{"formula": "SrAl2Y", "sg": "Fm-3m", "xc": "PET-OMat-S (machine-learned potential)", "formation energy [eV per atom]": -0.18}
{"formula": "Sn2PtS3Se3", "sg": "P3m1", "xc": "HSE06+D3(BJ)", "formation energy [eV per atom]": -0.49}
{"formula": "ScSbSe", "sg": "P4/nmm, #129", "xc": "HSE06", "formation energy [eV per atom]": -1.21}
{"formula": "GaCuHf₂", "sg": "Fm3̄m, #225", "xc": "LDA", "formation energy [eV per atom]": -0.30}
{"formula": "WSrMg₂O₆", "sg": "C2/m, #12", "xc": "r²SCAN", "formation energy [eV per atom]": -2.74}
{"formula": "Sc₃S₂", "sg": "R3̄m, #166", "xc": "LDA", "formation energy [eV per atom]": -1.78}
{"formula": "Ti2Ag2C", "sg": "R-3m", "xc": "HSE06", "remark": "doubtful: it includes the strain energy of another functional's geometry", "formation energy [eV per atom]": -0.45}
{"formula": "SnCd₂GeP₄", "sg": "I4̄, #82", "xc": "r²SCAN+rVV10", "formation energy [eV per atom]": -0.16}